Computed values

According to evGW0@r2SCAN, ZnCdO2 (I-42d) (at 12 GPa) has a calculated band gap of 1.36 eV. According to HSE06, La2PtPd (Fm-3m) has a calculated band gap of 0.00 eV. According to PBEsol, LaYPd2 (P4/mmm) (on the lattice of LaYAg2) has a calculated band gap of 0.00 eV. At the PBEsol+DMFT level, Hf2Mo (Cmcm) (on the lattice of Ta2Mo) shows a calculated band gap of 0.00 eV. At the r2SCAN+rVV10 level, HfCuNi (I4mm) (on the lattice of HfPdNi) shows a calculated band gap of 0.00 eV. According to RS-DDH, GeSi5N8 (F-43m) has a calculated band gap of 5.19 eV. At the HSE06 level, CoSn2 (Fm-3m) (-1% biaxial strain in the (001) plane) shows a calculated band gap of 0.00 eV. At the BEEF-vdW level, ZrWSn2Se8 (C2/m) shows a calculated band gap of 0.00 eV. At the HSE06 level, InAl3Sb2P2 (P3m1) (+0.5% uniaxial strain along [1-100]) shows a calculated band gap of 0.78 eV. According to WC, HfSe (P6_3/mmc) has a calculated band gap of 0.00 eV. According to HSE06, ZrAu2Ga (Fm-3m) has a calculated band gap of 0.00 eV. According to HSE06, L12 TaCo3 (Pm-3m) (+1.6% biaxial strain in the (111) plane) has a calculated band gap of 0.00 eV.